DFT results

## calcium lead tin telluride (CaPb<sub>2</sub>SnTe<sub>4</sub>) in P2/m, neutral antisite Sn on the Te sublattice (next to 1 Ca, 3 Pb and 2 Sn), 32 atoms per supercell, pure elements as reference
MACE-MPA-0 (machine-learned potential) results
ΔE<sub>f</sub>: 1.73 eV

## intermetallic Zn<sub>7</sub>Al in C2/m, neutral vacancy on the Al sublattice, Al-rich case, periodic cell with 32 atoms
PET-OMat-S (machine-learned potential) results
ΔE<sub>f</sub>: 0.28 eV

## barium silver oxide (BaAgO<sub>2</sub>) in P4/mmm, neutral antisite Ag on the Ba sublattice, 32 atoms per supercell, pure elements as reference
PET-MAD-S 1.6 (machine-learned potential) results
ΔE<sub>f</sub>: 6.95 eV

## intermetallic La<sub>3</sub>Cu<sub>4</sub>Zn<sub>7</sub> in C2/m, neutral antisite Zn on the Cu sublattice (5-fold site), 28 atoms per supercell, pure elements as reference
DFT-r2SCAN results
ΔE<sub>f</sub>: -0.24 eV

## cesium mercury iodide (Cs<sub>2</sub>HgI<sub>4</sub>) in P2<sub>1</sub>, neutral native Cs interstitial, 28 atoms per supercell, pure elements as reference
DFT-PBEsol results
ΔE<sub>f</sub>: -0.89 eV

## intermetallic HfIrCoAl in F-43m, neutral vacancy on the Al sublattice, 32 atoms per supercell, pure elements as reference
DFT-PBEsol results
ΔE<sub>f</sub>: 3.38 eV

## intermetallic URhSn in P-62m, neutral vacancy on the Sn sublattice, 27 atoms per supercell, pure elements as reference
PBEsol+D3(BJ)-ATM results
remark: doubtful: it includes the strain energy of another functional's geometry
ΔE<sub>f</sub>: 3.03 eV

## intermetallic Ba<sub>3</sub>Mg<sub>2</sub>In<sub>7</sub> in C2/m, neutral vacancy on the In sublattice (6-fold site), 36 atoms per supercell, pure elements as reference
DFT-r2SCAN results
ΔE<sub>f</sub>: 1.24 eV

## strontium lanthanum rhodium antimonide (Sr<sub>2</sub>LaRh<sub>4</sub>Sb<sub>3</sub>) in P-4m2, neutral vacancy on the Sr sublattice, 30 atoms per supercell, pure elements as reference
DFT-PBEsol results
ΔE<sub>f</sub>: 2.84 eV

## InGa<sub>6</sub>P<sub>5</sub>As<sub>2</sub> in R3m, neutral vacancy on the Ga sublattice (site 3 of 6), 42 atoms per supercell, pure elements as reference
DFT-r2SCAN results
remark: doubtful
ΔE<sub>f</sub>: 2.29 eV

## CaB<sub>2</sub>S<sub>4</sub> in Cc, neutral antisite B on the S sublattice (site 2 of 4), 42 atoms per supercell, pure elements as reference
DFT (LDA) results
remark: doubtful: it includes the strain energy of another functional's geometry
ΔE<sub>f</sub>: 3.55 eV

## Nb2PtSi2 in C2/m, neutral Si vacancy (next to 7 Nb, 1 Pt and 1 Si), 30-atom cell, from the pure elements
DFT-PBEsol results
ΔE<sub>f</sub>: 2.21 eV